Calculated properties

PBEsol+DMFT predicts that the (110) surface of HfFePtAl (F-43m) (6.6 Å film) has a largest screened d-shell local moment in the paramagnetic phase of 1.894 Bohr magnetons, a largest instantaneous d-shell magnetic moment of 2.357 Bohr magnetons and a mass enhancement factor of 3.529.
PBEsol+DMFT gives a Mo atom occupying a Ti lattice site in MgAgAs-type TiPtGe (1 out of 8) a largest screened d-shell local moment in the paramagnetic phase of 1.105 Bohr magnetons and a largest instantaneous d-shell magnetic moment of 2.043 Bohr magnetons.
PBEsol+DMFT predicts that a neutral Sc vacancy defect in ScMnAlS4 (Imma) (28-atom simulation cell) has a largest screened d-shell local moment in the paramagnetic phase of 4.323 Bohr magnetons and a largest instantaneous d-shell magnetic moment of 4.406 Bohr magnetons.
PBEsol+DMFT predicts that VFe2Pt3 (P4/mmm) has a largest screened d-shell local moment in the paramagnetic phase of 2.495 Bohr magnetons and a largest instantaneous d-shell magnetic moment of 2.753 Bohr magnetons.
PBEsol+DMFT predicts that a neutral Al vacancy defect (site 2 of 2) in VCu5Al2 (Pmmm) (32-atom simulation cell) has a largest screened d-shell local moment in the paramagnetic phase of 1.538 Bohr magnetons and a largest instantaneous d-shell magnetic moment of 2.425 Bohr magnetons.
PBEsol+DMFT gives Ti2CF2 (P-3m1) a largest screened d-shell local moment in the paramagnetic phase of 0.106 Bohr magnetons and a largest instantaneous d-shell magnetic moment of 1.473 Bohr magnetons.
PBEsol+DMFT predicts that PtNiC6N6 (Fm-3m) has a largest screened d-shell local moment in the paramagnetic phase of 1.763 Bohr magnetons and a largest instantaneous d-shell magnetic moment of 1.845 Bohr magnetons.
PBEsol+DMFT predicts that a (100)-oriented CoCu5Al surface (I4mm) (6.5 Å slab) has a largest screened d-shell local moment in the paramagnetic phase of 1.732 Bohr magnetons and a largest instantaneous d-shell magnetic moment of 1.898 Bohr magnetons.
PBEsol+DMFT predicts that Ba2RuH6 (Fm-3m) has a largest screened d-shell local moment in the paramagnetic phase of 0.020 Bohr magnetons and a largest instantaneous d-shell magnetic moment of 1.179 Bohr magnetons.
PBEsol+DMFT predicts that neutral Cu on the Si site in Han purple (BaCuSi2O6) (I4/mmm) (40-atom simulation cell) has a largest screened d-shell local moment in the paramagnetic phase of 0.929 Bohr magnetons and a largest instantaneous d-shell magnetic moment of 1.014 Bohr magnetons.
PBEsol+DMFT predicts that a (100)-oriented Co2Ni3Cu2 surface (I4mm) (4.9 Å slab) has a largest screened d-shell local moment in the paramagnetic phase of 1.561 Bohr magnetons, a largest instantaneous d-shell magnetic moment of 1.840 Bohr magnetons and a mass enhancement factor of 3.798.
PBEsol+DMFT gives a neutral Ir-on-Ta antisite in TaMnIrRh (I-4m2) (32-atom cell) a largest screened d-shell local moment in the paramagnetic phase of 3.225 Bohr magnetons and a largest instantaneous d-shell magnetic moment of 3.469 Bohr magnetons.
PBEsol+DMFT predicts that a (100)-oriented Sr2CoWO6 surface (I4/m) (8.3 Å slab) (remark: not the ground state) has a largest screened d-shell local moment in the paramagnetic phase of 2.897 Bohr magnetons and a largest instantaneous d-shell magnetic moment of 2.925 Bohr magnetons.
PBEsol+DMFT gives B2 TiCo a largest screened d-shell local moment in the paramagnetic phase of 0.494 Bohr magnetons and a largest instantaneous d-shell magnetic moment of 1.626 Bohr magnetons.
PBEsol+DMFT predicts that neutral vanadium on the Al site in ZnVAlO4 (Imma) (28-atom simulation cell) has a largest screened d-shell local moment in the paramagnetic phase of 1.942 Bohr magnetons and a largest instantaneous d-shell magnetic moment of 2.151 Bohr magnetons.
PBEsol+DMFT gives MoRu3Al2 (Cmmm) a largest screened d-shell local moment in the paramagnetic phase of 0.154 Bohr magnetons, a largest instantaneous d-shell magnetic moment of 1.747 Bohr magnetons and a mass enhancement factor of 1.146.
PBEsol+DMFT predicts that CrPt6Cu (Fm-3m) has a largest screened d-shell local moment in the paramagnetic phase of 3.725 Bohr magnetons and a largest instantaneous d-shell magnetic moment of 3.921 Bohr magnetons.
PBEsol+DMFT predicts that Ta4Ru (I4/m) has a largest screened d-shell local moment in the paramagnetic phase of 0.082 Bohr magnetons, a largest instantaneous d-shell magnetic moment of 1.509 Bohr magnetons and a mass enhancement factor of 1.015.
PBEsol+DMFT predicts that a Na atom occupying a Mo lattice site in gamma-MoC (1 out of 18) has a largest screened d-shell local moment in the paramagnetic phase of 0.091 Bohr magnetons and a largest instantaneous d-shell magnetic moment of 1.719 Bohr magnetons.
PBEsol+DMFT gives an Ag atom occupying a Mn lattice site in MnBiVO5 (P1) (1 out of 4) a largest screened d-shell local moment in the paramagnetic phase of 4.817 Bohr magnetons and a largest instantaneous d-shell magnetic moment of 4.836 Bohr magnetons.
PBEsol+DMFT gives neutral N on the Cr site in Z-phase NbCrN (24-atom simulation cell) a largest screened d-shell local moment in the paramagnetic phase of 0.317 Bohr magnetons and a largest instantaneous d-shell magnetic moment of 1.988 Bohr magnetons.
PBEsol+DMFT predicts that a Zn atom occupying a Cu lattice site in K2CuNiF6 (I4/mmm) (1 out of 4) has a largest screened d-shell local moment in the paramagnetic phase of 1.917 Bohr magnetons and a largest instantaneous d-shell magnetic moment of 1.937 Bohr magnetons.
PBEsol+DMFT predicts that a (110)-oriented Fe2AgAl3 surface (P4/mmm) (8.1 Å slab) has a largest screened d-shell local moment in the paramagnetic phase of 1.503 Bohr magnetons, a largest instantaneous d-shell magnetic moment of 2.092 Bohr magnetons and a mass enhancement factor of 2.647.
PBEsol+DMFT gives a Ru atom occupying a Mn lattice site in Cu2Sb-type MnAlGe (1 out of 8) a largest screened d-shell local moment in the paramagnetic phase of 2.266 Bohr magnetons and a largest instantaneous d-shell magnetic moment of 2.775 Bohr magnetons.
PBEsol+DMFT predicts that pseudobrookite-type Al2TiO5 has a largest screened d-shell local moment in the paramagnetic phase of 0.032 Bohr magnetons and a largest instantaneous d-shell magnetic moment of 1.172 Bohr magnetons.
PBEsol+DMFT gives Ti4CrCN4 (R-3m) a largest screened d-shell local moment in the paramagnetic phase of 1.957 Bohr magnetons and a largest instantaneous d-shell magnetic moment of 2.469 Bohr magnetons.
PBEsol+DMFT gives karrooite (MgTi2O5) (Cmcm) a largest screened d-shell local moment in the paramagnetic phase of 0.000 Bohr magnetons and a largest instantaneous d-shell magnetic moment of 1.166 Bohr magnetons.
PBEsol+DMFT predicts that InPd4Bi2Sb (Imm2) has a largest screened d-shell local moment in the paramagnetic phase of 0.007 Bohr magnetons, a largest instantaneous d-shell magnetic moment of 0.702 Bohr magnetons and a mass enhancement factor of 1.014.
PBEsol+DMFT predicts that Hf3MnN (Cmcm) has a largest screened d-shell local moment in the paramagnetic phase of 0.685 Bohr magnetons, a largest instantaneous d-shell magnetic moment of 2.081 Bohr magnetons and a mass enhancement factor of 1.258.
PBEsol+DMFT predicts that FeCoTe4 (P2/m) has a largest screened d-shell local moment in the paramagnetic phase of 1.409 Bohr magnetons, a largest instantaneous d-shell magnetic moment of 2.056 Bohr magnetons and a mass enhancement factor of 2.408.
PBEsol+DMFT gives a (10-10)-oriented Hf2CrB6 surface (P6/mmm) (9.2 Å slab) a largest screened d-shell local moment in the paramagnetic phase of 0.925 Bohr magnetons, a largest instantaneous d-shell magnetic moment of 2.108 Bohr magnetons and a mass enhancement factor of 2.518.
PBEsol+DMFT predicts that Mn3Co5Ni2 (P4/mmm) (remark: not the ground state) has a largest screened d-shell local moment in the paramagnetic phase of 2.354 Bohr magnetons and a largest instantaneous d-shell magnetic moment of 2.892 Bohr magnetons.